SrIn (#51) | r2SCAN meta-GGA | absorption cross section per unit volume of a small sphere in water from 400 to 700 nm: 23 μm²/μm³ | absorption cross section per unit volume of a small sphere in water from 700 to 1350 nm: 6.4 μm²/μm³
CaAg2Zn10 (#69) | r2SCAN meta-GGA | absorption cross section per unit volume of a small sphere in water from 400 to 700 nm: 13 μm²/μm³ | absorption cross section per unit volume of a small sphere in water from 700 to 1350 nm: 2.2 μm²/μm³
InGaSn6 (#123) | r2SCAN meta-GGA | absorption cross section per unit volume of a small sphere in water from 400 to 700 nm: 3.9 μm²/μm³ | absorption cross section per unit volume of a small sphere in water from 700 to 1350 nm: 1.3 μm²/μm³
Y2Pt4InAl3 (#115) | r2SCAN meta-GGA | absorption cross section per unit volume of a small sphere in water from 400 to 700 nm: 25 μm²/μm³ | absorption cross section per unit volume of a small sphere in water from 700 to 1350 nm: 5.1 μm²/μm³